DFT results

NiGe2 (space group Fm-3m), neutral C in an interstitial position (C_i), 24 atoms/cell | PBEsol | density of states N(E) averaged over approximately E_F ± 0.4 eV: 0.401 states/eV per atom
La2Pd3AuSb4 (space group P-4m2) | PBEsol | density of states N(E) averaged over approximately E_F ± 0.4 eV: 0.380 states/eV per atom
La2Ni4AgP3 (space group P-4m2), neutral Ag-on-Ni antisite defect (Ag_Ni) (site 1 of 3), 30 atoms/cell | PBEsol | density of states N(E) averaged over approximately E_F ± 0.4 eV: 0.514 states/eV per atom
NiCd3 (space group Pm-3m) | WC | density of states N(E) averaged over approximately E_F ± 0.4 eV: 0.447 states/eV per atom
Ca2IrPd3Ga4 (space group C222), substitutional Sn impurity at the Ga site (Sn_Ga) (site 1 of 3), site fraction 1/12 | r2SCAN | density of states N(E) averaged over approximately E_F ± 0.4 eV: 0.410 states/eV per atom
TaPt3Se8 (space group P-3m1) | rVV10 | density of states N(E) averaged over approximately E_F ± 0.4 eV: 0.334 states/eV per atom
Ni2Sn3 (space group P63/mmc), neutral Sn vacancy (V_Sn) (10-fold site), 30 atoms/cell | PBEsol | density of states N(E) averaged over approximately E_F ± 0.4 eV: 0.439 states/eV per atom
Sc5GeS5 (space group C2/m), substitutional N impurity at the S site (N_S) (site 2 of 3), site fraction 1/20 | r2SCAN+SOC | density of states N(E) averaged over approximately E_F ± 0.4 eV: 0.195 states/eV per atom
Ni2Cu13 (space group P-1), neutral C interstitial, 30-atom cell | LDA | density of states N(E) averaged over approximately E_F ± 0.4 eV: 0.411 states/eV per atom
NbV4B6 (space group Cmmm), substitutional Fe impurity at the vanadium site (Fe_V) (site 2 of 2), site fraction 1/16 | PBEsol | density of states N(E) averaged over approximately E_F ± 0.4 eV: 0.393 states/eV per atom | spin polarization near the Fermi level: 0.50 % | total spin magnetic moment of the cell: 1.867 μB | largest local spin magnetic moment μ_spin: 1.443 μB
Mo4Cr3 (space group Cmmm), substitutional W impurity at the Mo site (W_Mo) (14-fold site), site fraction 1/16 | LDA | density of states N(E) averaged over approximately E_F ± 0.4 eV: 0.991 states/eV per atom
MgPt2In (space group P4/mmm), substitutional Pb impurity at the In site (Pb_In), site fraction 1/8 | AM05 | density of states N(E) averaged over approximately E_F ± 0.4 eV: 0.330 states/eV per atom
Ti3Ag3S8 (space group R-3m), neutral Ti interstitial, 28-atom cell | GAM (remark: doubtful: the cells may differ in a second way, such as a distortion that only some of them made, so their differences needn't come from the stated change) | density of states N(E) averaged over approximately E_F ± 0.4 eV: 0.497 states/eV per atom
EuCuSb (space group P63/mmc), neutral Sb interstitial (Sb_i), 24 atoms/cell | HSE12 (remark: doubtful) | density of states N(E) averaged over approximately E_F ± 0.4 eV: 0.214 states/eV per atom
YNi4Zn8 (space group C2/m) | r2SCAN+rVV10 | density of states N(E) averaged over approximately E_F ± 0.4 eV: 0.495 states/eV per atom
Ti3Ru2Cu (space group P4/mmm), neutral Ti-on-Ru antisite, 24-atom cell | vdW-DF3-opt2 | density of states N(E) averaged over approximately E_F ± 0.4 eV: 0.913 states/eV per atom